Calculated properties

1. Ni₃Sb (space group I4/mmm, tetragonal), (100) facet, 7.3 Å film: GGA-PBEsol electron work function 4.73 eV
2. SrSnS2 (space group Pmn21): HLE17 calculated lowest direct bandgap 1.325 eV